DFT results

Crystal, Space group, Case, Functional, Remark, Result
F_O in amorphous In-Ga-Zn-O (In:Ga:Zn = 4:1:1), -, "at an O site originally bonded to In at 2.11 Å, In at 2.11 Å, In at 2.11 Å, Fermi level at the conduction band minimum, against ½F2 and ½O2", DFT-r2SCAN, a learned potential made the glass; not checked against measurements; one site in one model; may include the glass's own relaxation; in a larger cell the conduction band may take its electrons, "defect formation energy, q = -1 0.79 eV"
low-density a-InGaZnO4 (ρ = 4.75 g/cm³), -, "mean spectrum of 8 random O atoms, defect-free, quenched sample 1, 1 eV broadening, energy scale calibrated to ZnO's measured peak", r2SCAN with a full core hole, such values missed their lab check; a learned potential made the glass, oxygen K-edge XAS onset (0.25 Mb cross-section threshold) 531.65 eV; O K-edge XAS centroid (528–548 eV) 538.51 eV; energy of the sole O K-edge XANES peak 534.7 eV
180° domain boundary on (11-20) in wurtzite AlP, -, "the armchair inversion boundary, at -3% biaxial strain across the polar axis", DFT-r2SCAN, not checked against measurements, σDW 289.9 mJ/m²; activation energy per unit area for moving the entire domain wall one step 295.3 mJ/m²; polarisation difference between the two domains separated by the wall 197.1 μC cm⁻²
+2 charge state of a peroxide created by self-trapping of holes in a-Ga-Zn-O (Ga-to-Zn ratio of 1 to 1), -, "on atoms within a few Å of an O site at the top of the valence band, originally bonded to Zn at 1.89 Å, Zn at 1.90 Å, Zn at 1.91 Å", DFT-r2SCAN, "a learned potential made the glass; not checked against measurements, and a related check on crystals missed; one site in one model; the holes would rather be in the valence band", (0/2+) charge transition level below the CBM 2.14 eV; (0/2+) charge transition level above the VBM -0.52 eV
vapor-phase conversion of GaF3 and SiH2Cl2 into GaClF2 and SiH2ClF by exchange of ligands, -, -, transition-state theory with Eckart tunneling on PBE0-D3(BJ)//ωB97X-D3(BJ), "not checked against measurements; overstated, as the saddle lies below the reactants", decadic logarithm of the reaction rate constant in cm³ per molecule per second at 100 °C in the high-pressure limit -10.4; decadic logarithm of the reaction rate constant in cm³ per molecule per second at 200 °C in the high-pressure limit -11.2; decadic logarithm of the reaction rate constant in cm³ per molecule per second at 300 °C in the high-pressure limit -11.7; decadic logarithm of the reaction rate constant in cm³ per molecule per second at 400 °C in the high-pressure limit -12.0
gaseous AlCl(NMe2)2, -, name: chlorobis(dimethylamido)aluminium, ωB97M-V//ωB97X-D3(BJ), -, Al 3p character of the excess-electron orbital in the relaxed anion 42 %; Al 3s character of the excess-electron orbital in the relaxed anion 26 %; N 2p character of the excess-electron orbital in the relaxed anion 10 %; Cl 3p character of the excess-electron orbital in the relaxed anion 6 %; residual weight of the relaxed anion's extra-electron orbital after projecting out the occupied free-atom shells 8 %; r.m.s. radius of the attached electron's orbital in the geometry-optimised anion 2.2 Å
gallium phosphide (GaP), -, "Sb_P center, neutral, 1e20 defects/cm³", r2SCAN + T-matrix and Boltzmann transport, this method missed its lab check, phononic thermal conductivity kph at 200 K 60.2 W/(m·K); phononic thermal conductivity kph at 400 K 32.4 W/(m·K); phononic thermal conductivity kph at 600 K 22.8 W/(m·K)
"monolayer MoS2, with one top S in 16 missing", -, "etch step SOCl2(g) → Cl (on 3 Mo) + SOCl (near the surface, with no covalent bond to it) (SOCl2 breaking its S-Cl bond), 1.40 nm² cell", RPBE//r2SCAN+rVV10, not checked against measurements; the path was followed in a higher electronic state, reaction barrier measured from the adsorbed initial state 0.40 eV; E(TS) − E(separated reactants) 0.65 eV; reverse barrier 0.58 eV; overall activation energy (maximum energy increase from any state to any subsequent state) 0.65 eV
"vacant N site close to the coherent, pseudomorphic Al0.25Ga0.75N/GaN(0001) interface", -, "6.2 Å into the GaN from interface 2, the N face, (000-1), of GaN against Al0.25Ga0.75N, at a site bonded to 4 Ga", DFT-HSE06, one site in one model; this method missed its lab check, effective U for charge state +2 -0.10 eV; effective U for charge state +1 2.70 eV; effective U for charge state 0 0.06 eV
monoclinic HfO2, P21/c, "C on O's site next to S on O's site, charge 0, on the O site with 3 Hf at 2.04 to 2.14 Å and the O site with 4 Hf at 2.14 to 2.25 Å, atom: Hf with 5 O at 2.05 to 2.33 Å, 1 C at 2.18 Å and 1 S at 2.55 Å, 2.2 Å from the defect", HSE06 ΔSCF on r2SCAN geometries, "such values missed their lab check, which had only other elements; the frozen core may make Hf's shifts 10 to 20% too large", "EB(Hf 4f) − EB(Hf 4f, perfect crystal) -0.74 eV"
the gas-phase dissociative electron attachment e⁻ + GaCl2(NSi2H6) → GaCl2 + NSi2H6⁻, -, -, ωB97M-V//ωB97X-D3(BJ), not checked against measurements, thermodynamic energy threshold E_thr at 0 K 0.92 eV
sinoite (disilicon dinitride oxide), -, "H_i-O_N associate, charge +1, spin 1/2, about C1 symmetry, nucleus: O with 2 Si at 1.62 to 1.63 Å, 2.81 Å from the atom with the most spin", DFT-HSE06, this charge is never the stable one, isotropic ¹⁷O HFCC -0.31 MHz; ¹⁷O axial hyperfine parameter b with A∥ = a + 2b -1.06 MHz; electric quadrupole interaction constant eQV_zz/h of O-17 -5.38 MHz; asymmetry parameter of the electric-field-gradient (EFG) tensor 0.08; spin density integrated over the atom's Voronoi cell 0.005 electrons; p-orbital spin population in the atom's PAW sphere 0.003 electrons
a-In-Zn-O (cation ratio In:Zn = 1:5), -, "O atom (neighbours Zn at 1.93 Å (which has 4 O), Zn at 1.93 Å (4 O), In at 2.01 Å (4 O); 2.78 Å from the defect) at an O vacancy holding one H (charge +1; as H on metal; the missing O was bonded to 3 In; nearest metals In at 2.1 Å, In at 2.2 Å, In at 2.9 Å, In at 3.5 Å and Zn at 3.6 Å)", HSE06 ΔSCF on r2SCAN geometries, "not checked against measurements; a learned potential made the glass; without the cell's charged background, about 0.2 eV higher per unit of positive charge", ΔBE(O 1s) relative to the O mean in the defect-free film -0.09 eV
an extra Pd atom in amorphous Ru50Ta50, -, "relaxed from the largest voids, mean over sites", DFT-r2SCAN, a learned potential made the glass, Bader charge of Pd at the saddle point of the lowest-barrier hop -0.83 e; atoms-in-molecules (AIM) volume of Pd at the saddle of the easiest diffusion jump 17.4 Å^3; atomic magnetic moment of Pd at the saddle of the minimum-barrier hop 0.0 μ_B; distance from Pd to its nearest atom at the easiest hop's saddle 2.49 Å
isolated neutral P–Cu atom pair, -, "lowest electronic state found, relative to the separate atoms", scalar-relativistic Hartree-Fock, not checked against measurements, energy relative to the separated atoms at R = 1.1 Å 37.04 eV; energy relative to the separated atoms at R = 1.2 Å 24.41 eV; energy relative to the separated atoms at R = 1.3 Å 16.17 eV; energy relative to the separated atoms at R = 1.4 Å 10.56 eV; energy relative to the separated atoms at R = 1.5 Å 6.759 eV; energy relative to the separated atoms at R = 1.6 Å 4.176 eV
isolated slab of 6 cation layers cut parallel to the (100) plane of β-Ga2O3 (space group C2/m), -, "indexed on a 12.2 × 3.0 × 5.8 Å cell, 2×1 cell, with 2 × (O replaced by NH) on each face per 35 Å² cell", r2SCAN+rVV10, not checked against measurements, "interlayer relaxation between cation layers 1 and 2 relative to the bulk (numbered from the surface, averaged over both faces) 0.2 %; interlayer relaxation between cation layers 2 and 3 relative to the bulk (numbered from the surface, averaged over both faces) -0.8 %; interlayer relaxation between cation layers 3 and 4 relative to the bulk (numbered from the surface, averaged over both faces) 0.0 %"
elementary step cyclo[C(C(CH3)2)CH(O)CHC(CH2)CHCH]* -> cyclo[C(C(CH2)(CH3))CH(O)CHC(CH2)CHCH]* + H* on the Ru(0001) surface, -, -, harmonic transition-state theory on optB88-vdW//rev-vdW-DF2, the same calculation in rev-vdW-DF2 missed its lab check on barriers, "decadic logarithm of the forward rate coefficient in s⁻¹ at 200 °C 13.0; decadic logarithm of the forward rate coefficient in s⁻¹ at 300 °C 13.0; decadic logarithm of the forward rate coefficient in s⁻¹ at 400 °C 12.9; log10(k_rev/s⁻¹) at 300 °C, per site at unit coverages 6.6"
"fluorinated α-Al2O3(0001), with 5.1 terminal F and 5.1 bridging F per nm²", -, surface Al atom (bonded to 5 O and F; 3.2 Å below the surface's top heavy atom; one of 14 alike), r2SCAN ΔSCF on r2SCAN+rVV10 geometries, "its lab check passed, but had no case like this; its calibration, in a metal, may not carry over", Al 2p3/2 photoelectron peak position on a vacuum-referenced binding-energy scale calibrated with one experimental line 82.60 eV
gas-phase oxidative addition WCp2 + H2 → WH2Cp2, -, -, PW6B95-D3(BJ)//ωB97X-D3(BJ), the same calculation in ωB97M-V missed its lab check on activation energies; spin-contaminated; strong spin-orbit coupling is left out, enthalpy barrier at 298 K with respect to the free reactants on the singlet potential energy surface 34.2 kJ mol⁻¹
the gas-phase dissociation CHFI → CHF + I, -, -, ωB97M-V//ωB97X-D3(BJ), not checked against measurements, bond dissociation energy at 0 K 1.98 eV
tellurantimony (antimony telluride), -, Ge_Sb center, DD-RSH-CAM, this method missed its lab check, most positive stable charge 0.00 e; q_min (lowest stable charge state) -1 e
pristine MgO (100) facet, -, "C atom (in C5H7O2; bonded to H and 2 C) of reacted acetylacetone (enol) (split into C5H7O2 (on Mg) and H (on O)), coverage 0.71 per nm²", PBEsol ΔSCF on r2SCAN+rVV10 geometries, other products may be lower, binding energy Eb of the carbon 1s level with respect to the vacuum level of the surface without adsorbates (calibrated to one measured line) 288.47 eV
gallium arsenide (GaAs), -, "Te_As center, charge +1, no free-carrier scattering, 1e20 defects/cm³", PBEsol (partly with r2SCAN force constants) + T-matrix and Boltzmann transport, the same calculation in r2SCAN missed its lab check on dopants that give free carriers; the defect's scattering is probably a little low, phonon thermal conductivity at 300 K with mean free paths limited to 20 nm by boundary scattering 5.38 W/(m·K); phonon thermal conductivity at 300 K with mean free paths limited to 100 nm by boundary scattering 10.8 W/(m·K); phonon thermal conductivity at 300 K with mean free paths limited to 1000 nm by boundary scattering 19.2 W/(m·K)
"single H2 molecule on suspended single-layer h-BN containing a one-ring, six-atom vacancy with 6 singly H-terminated edge atoms", -, -, rev-vdW-DF2 on r2SCAN+rVV10 geometries, "r2SCAN+rVV10 missed its lab check on the few such cases measured; partly strain, at r2SCAN+rVV10's lattice constant", energy at the translocation transition state relative to the isolated gas species and membrane 0.62 eV; energy barrier Eb for crossing the membrane from the physisorption well 0.67 eV